Calculated properties

compound, symmetry, case, method, remark, result, experiment
NiPtSn2, P-3m1, on the lattice of NiPtBi2, GGA-PBEsol, without LO-TO splitting, top zone-centre optical mode 197 cm⁻¹, -
orthorhombic TaMoCN, Pmn2_1, on the lattice of TaNbCN, HSE06, -, density of electronic states g(E) within roughly 0.2 eV on either side of the Fermi level 0.298 states/eV per atom, -
B2 CoAl, -, -, GGA-PBEsol, without LO-TO splitting, top zone-centre optical mode 340 cm⁻¹, -
rock-salt HfN, Fm-3m, -, LDA, -, density of electronic states g(E) within roughly 0.4 eV on either side of the Fermi level 0.286 states/eV per atom, -
monoclinic KTlS, P2_1/m, -, HSE06, without LO-TO splitting, top zone-centre optical mode 205 cm⁻¹, -
rhombohedral BaIrNiZn, R3m, -, r2SCAN+rVV10, -, density of electronic states g(E) within roughly 0.2 eV on either side of the Fermi level 0.526 states/eV per atom; average band velocity magnitude at E_F 3.910 10⁵ m/s, -
cubic Ba3MgGe2, Pn-3m, -, SOGGA, -, density of electronic states g(E) within roughly 0.4 eV on either side of the Fermi level 0.711 states/eV per atom, -
LiCaZn4Ga2Al2, C222, -, GGA-PBEsol, -, ΔH_f -0.17 eV atom⁻¹, -
triclinic Al4Se3SH4, P1, -, r2SCAN+D3(BJ), -, ΔH_f -0.57 eV atom⁻¹, -
tetragonal B5N2P2As, I-4m2, at 2.5 GPa, BEEF-vdW, -, cell volume per atom 9.6 Å³ per atom, -
rhombohedral Zn3Ga2Se6, R3, +2% uniaxial strain along [0001], r²SCAN, -, ε_s 9.8, -
hexagonal Mn3Ge, P6_3/mmc, +2.4% biaxial strain in the (0001) plane, r2SCAN-L, -, magnetization M 2.44 μB per atom, "unstrained Mn3Ge (D0_22, I4/mmm): saturation moment per atom = 0.23 μB (298 K, composition Mn3.4Ge)"
tetragonal ZrNi5As, P4/mmm, -, PET-OMat-S (machine-learned potential), -, bulk elastic modulus 162 GPa, -
monoclinic Mo2W2Se7S, Cm, -, rVV10, -, "maximum zone-centre phonon frequency ω_max of the modelled cell 384.3 cm⁻¹; E_mix (ref. MoWSe4 and MoWS4, both P-6m2) 5.780 meV atom⁻¹", -
trigonal W3MoS2Se6, P3m1, -0.75% biaxial strain in the (0001) plane, HSE06+D3(BJ), -, cell volume per atom 18.1 Å³ per atom, -
cubic CuPdZnGa, F-43m, -, PBEsol+SOC, -, density of electronic states g(E) within roughly 0.2 eV on either side of the Fermi level 0.282 states/eV per atom; average band velocity magnitude at E_F 11.48 10⁵ m/s, -